First-principles data

## SiH2Cl2 adsorbed on Si-terminated tetragonal WSi2(112) precovered with 14.5 O per nm², 1.24 nm² cell
rev-vdW-DF2 results
remark: this method missed its lab check on clean surfaces; the surface itself rearranges; it may split as it lands; the layer has a lower arrangement that the search missed; may include a further rebuilding of the surface
adsorption energy, with more negative values meaning stronger binding: -0.41 eV
coverage-induced change in adsorption energy from the clean surface (positive if weaker): -0.03 eV

## GeH(GeH₃)(OH)-GeH₃ as a germanium cluster model, Ge-Ge bond oxidized by CH3CO3H(aq) with HF(aq), 3 more explicit waters, c(etchant) = 1 mol/L, etchant preassembled, oxidation in multiple steps
LC-ωPBE-D3(BJ)/SMD//B3LYP-D4 results
remark: this method missed its lab check
Gibbs free energy of the reactant complex relative to the separated reactants at 25 °C: 14.2 kJ mol⁻¹
free energy ΔG of the reaction intermediate referenced to infinitely separated reactants (adduct, 25 °C): 25.0 kJ mol⁻¹
ΔG of the second saddle point relative to separated reactants, 2 new Ge-O bonds, Ge-Ge and O-O bond rupture, 25 °C: 133.6 kJ mol⁻¹
Gibbs free energy of the product complex relative to the separated reactants at 25 °C: -371.4 kJ mol⁻¹

## rutile SnO2 (P42/mnm), N on O's site, net spin 1 μB at charge +4 and 2 μB at charge +3, in a metastable form at charge +4
DD-r2SCAN results
remark: it has rearranged away from the named sites; the same atoms are lower as another defect; one charge is never the lowest (negative U); an unsure charge correction; from an extrapolated curve; such values missed their lab check
relaxation energy in charge state +4, from the equilibrium geometry of charge state +3: 2.46 eV
relaxation energy in charge state +3, from the equilibrium geometry of charge state +4: 4.63 eV

## reaction Pt(CH3)2(CO)2* → Pt(CH3)2(CO)* + CO* on Si-terminated PtSi(011) (axes b < a < c) precovered with 17.7 Pt per nm², surface cell area 1.58 nm²
harmonic transition-state theory on RPBE//rev-vdW-DF2 results
remark: may be too fast, as any rise to the separated fragments isn't counted
log10 of the fraction of gas-phase collisions with the surface that lead to reaction at 300 °C: -0.7

## cobalt metal (Co) (Fm3̄m), gallium on a lattice site
DFT-PBEsol results
remark: the same calculation in RPBE missed its lab check
triply degenerate eigenvalue of the elastic dipole tensor (> 0 for dilatation of the crystal): 3.2 eV

## Sn substituting for Cu at the Σ5 (310)[001] symmetric tilt grain boundary in θ-CuAl2, with 1.1 solute atoms per square nanometre
LAK + Landauer transport results
remark: the same calculation in r2SCAN missed its lab check on pure metals' clean boundaries; may include another fault beside the boundary; may not be converged
RA_doped − RA_clean: 0.080 fΩ m²
area-normalized resistance: 0.604 fΩ m²
mean electron reflectivity: 35.5 %
G/A (Landauer): 0.5873 ×10¹⁵ S/m²

## Hf₀.₅Zr₀.₅O₂:Sr (Pca2₁, 3.12% cation-site substitution, 1.56% of O sites vacant for charge balance), ε_xx = ε_yy = +3% referred to the polar phase's (001) plane, this phase's own lowest-energy orientation, one SQS realization, Zr₁₆Hf₁₅SrO₆₃
DFT (r2SCAN) results
remark: not checked against measurements
calculated band-gap energy (counting any defect levels): 4.17 eV

## diffusion of the pair of substitutional Ni and a vacancy on Si sites along the (114)[1-10] symmetric tilt grain boundary in C11b MoSi2
DFT-PBEsol results
remark: not checked against measurements; may be too low, as the bulk's cell is small
migration barrier in the easiest direction minus the bulk's, plus the segregation energy: -4.03 eV

## wurtzite aluminium nitride, arsenic replacing aluminum, total spin moment of 0 μB in the 0 charge state and 1 μB in the -1 charge state
DD-r2SCAN + one-dimensional multiphonon theory with HSE06 coupling results
remark: one charge is never the lowest (negative U); the carrier changes its orbital on the way; from an extrapolated curve; depends on where the coupling is taken; such values missed their lab check badly, and real capture can be far faster
direct NMP electron capture cross section, 300 K, charge state 0: 8.6e-15 cm²

## first transition state in the aqueous oxidation of the Si-Ge bond of SiH3-GeH3 (a cluster model of SiGe) by H2O2 with F⁻, 3 further explicit waters, etchant at 1 mol/L, its parts already together, multistep oxidation; at this point: Si-O forms and 2 H transfers
B3LYP-D4/C-PCM results
Si–Ge(leaving group) distance: 2.389 Å
absolute value of the imaginary frequency: 158 1/cm
Si-O distance (forming bond): 2.260 Å
angle between the forming bond and the leaving-group bond: 88 deg

## reaction Ni(EtCp)2* → Ni(EtCp)* + (EtCp)* on Ni/Si-terminated NiSi(111) precovered with 2.6 H per nm², surface cell area 1.54 nm²
optB88-vdW//rev-vdW-DF2 results
remark: the same calculation in rev-vdW-DF2 missed its lab check on clean surfaces' barriers; DFT didn't follow the whole path; the clean surface's value is doubtful
E_TS(covered) − E_TS(clean), both relative to the gas phase: 0.92 eV

## ordered Hf₀.₅Zr₀.₅O₂ (Pc), complex formed by silicon replacing hafnium and gallium replacing hafnium, polar orthorhombic phase, alternating Hf/Zr (001) layers, charge state 0, S = 1/2, approximately C1 symmetry
DD-PBE0 on HSE06 geometries results
remark: a lower, rearranged state exists
combined contribution of all gallium atoms to the net spin magnetisation: 0.00 electrons
combined contribution of all hafnium atoms to the net spin magnetisation: 0.00 electrons
combined contribution of all oxygen atoms to the net spin magnetisation: 1.02 electrons
combined contribution of all silicon atoms to the net spin magnetisation: -0.01 electrons
combined contribution of all zirconium atoms to the net spin magnetisation: -0.01 electrons

## cubic yttrium(III) oxide (Ia3̄), vanadium replacing yttrium, charge +2, on the Y site with 6 O at 2.25 to 2.33 Å, atom: O with 1 V at 1.77 Å and 3 Y at 2.49 to 2.55 Å, 1.8 Å from the defect
r2SCAN ΔSCF results
remark: such values missed their lab check
ΔE_B(O 1s) relative to the perfect crystal: 1.67 eV
initial-state contribution to the O 1s core-level shift relative to the perfect crystal: 2.17 eV
final-state relaxation contribution to the O 1s BE shift from the perfect-lattice value: -0.50 eV

## Co interfacial diffusion along the coincidence boundary between Cu(111) and 3C-SiC(111) terminated by Si, 13:9 supercell match, relative rotation 13.9°, with the strain (-1.4% and -1.4%) applied to SiC
DFT-PBEsol results
remark: the same calculation in r2SCAN missed its lab check; an idealized interface
relative energy of substitutional Co, referenced to the most stable Co state there: 0.00 eV
energy of the Co–vacancy complex on Cu sites above the most stable Co configuration there: 1.10 eV
relative stability of the Co interstitial/interstitialcy (energy above the lowest-energy Co state there): 1.55 eV

## clean monoclinic ZrO₂(1̄11) surface, C atom (bonded to 2 H, N and C; one of 4 alike) of intact adsorbed SiH2(NEt2)2, coverage 0.75 × 10¹⁴ cm⁻²
r2SCAN ΔSCF on r2SCAN+rVV10 geometries results
remark: its lab check passed, but had no case like this
C 1s core-level binding energy (CLBE, from the surface's pre-adsorption vacuum level, aligned to one measured peak): 290.54 eV

## GaEt3 adsorbed on fluorinated bixbyite In2O3(111), with 3.4 bridging F per nm², adsorbed without dissociation, 0.56/nm²
ωB97M-V//r2SCAN+rVV10 results
remark: not checked against measurements; at best metastable, as a reacted form is lower in r2SCAN+rVV10
E_ad (negative values indicate attraction to the surface): -1.40 eV

## ordered ZnSe₀.₂₅S₀.₇₅ (P4̄3m), carbon replacing selenium, alloy with ordered site occupancies
DFT (r2SCAN) results
r_min(C–Zn), charge state q = 0: 2.05 Å
C off-site displacement, q = 0: 0.04 Å
r_min(C–Zn), charge state q = -1: 2.00 Å
C off-site displacement, q = -1: 0.02 Å

## metal-ferroelectric-metal stack of (111)-oriented Pca2_1 Hf₀.₅Zr₀.₅O₂ and Ir(111) electrodes at zero bias, 6 cation planes thick, ordered alloy, fcc Ir strained to fit the film, abrupt single-domain model, polarization counted from cubic fluorite, with 1 O removed for each outermost cation at its top interface
r2SCAN+rVV10 results
remark: not checked against measurements
interface-averaged electron Schottky barrier in the up-polarized state minus that in the down-polarized state: -0.25 eV
ΔE (P_up state minus P_down state): 0.45 J m⁻²
top-electrode voltage needed to cancel the built-in energy bias between the two polarities, to first order: -0.73 V

## Ge(100)-(2×1), with one H on each dimer atom, etch step (*Ge)2(*GeH)Ge(CH3) + HCl(g) → (*Ge)2GeCl(CH3) + *GeH2 (HCl breaking the Ge-Ge dimer bond), 1.28 nm² cell
transition-state theory on rev-vdW-DF2//r2SCAN+rVV10 results
remark: r2SCAN+rVV10 missed its lab check on barriers
common logarithm of the rate in s⁻¹ per empty site for crossing the barrier from the gas at 1 Torr and 25 °C: -12.6
common logarithm of the rate in s⁻¹ per empty site for crossing the barrier from the gas at 1 Torr and 250 °C: -5.8
common logarithm of the rate in s⁻¹ per empty site for crossing the barrier from the gas at 1 Torr and 600 °C: -2.0
log10 of the forward rate constant (s⁻¹) at 25 °C, starting from the adsorbed reactant: -6.2
log10 of the forward rate constant (s⁻¹) at 250 °C, starting from the adsorbed reactant: 1.6

## W(CH₃)₆ + CH₃ → W(CH₂)(CH₃)₅ + CH₄ (abstraction, gas phase)
PBE0-D3(BJ)//ωB97X-D3(BJ) results
remark: the same calculation in ωB97M-V missed its lab check on transition metals' reaction enthalpies; a species has a lower, rearranged form
enthalpy of reaction at 298 K: -35.2 kJ mol⁻¹

## ruthenium monosilicide (RuSi) (Pm3̄m), vacancy-assisted zinc migration, substitutional on the Ru site, paired with V_Ru
optB86b-vdW on r2SCAN geometries results
remark: the same calculation in r2SCAN missed its lab check; an upper bound
Q at fixed vacancy concentration: 3.31 eV

## ordered AlSb₀.₇₅As₀.₂₅ (P4̄3m), interstitial boron, atomically ordered alloy, each species in equilibrium with its pure elemental phase
rev-vdW-DF2 with HSE06 band edges results
remark: a lower state may be missing; not checked against measurements
energy of defect formation with the Fermi level at the gap centre: 3.22 eV
defect charge state q (E_F at midgap): 1 e

## Aurivillius-phase strontium bismuth tantalum oxide (Cmc2₁), cerium replacing strontium, under the most favourable growth conditions for the dopant, Δμ_Ce = -6.67 eV and Δμ_Sr = -5.01 eV relative to the elemental phases
r2SCAN with HSE06 band edges results
remark: not checked against measurements
formation energy (charge +2, Fermi level at VBM): -4.64 eV
formation energy (charge +1, Fermi level at VBM): -2.51 eV
energy of defect formation with the Fermi level at the gap centre: -0.87 eV

## indium monophosphide (InP) (F4̄3m), bismuth on the phosphorus sublattice at the In-core 30° Shockley partial dislocation, Burgers vector 1/6⟨112⟩, line along ⟨110⟩, glide plane (111), core structure: glide set, with its core atoms paired along the line, one defect per 16.7 Å of line
HSE06 on r2SCAN geometries results
remark: the same calculation in r2SCAN missed its lab check in Si
E_b to the dislocation (E_b > 0 attractive), E_F − E_VBM = 0.83 eV: 0.44 eV
E_b to the dislocation (E_b > 0 attractive), E_F − E_VBM = 1.33 eV: 0.43 eV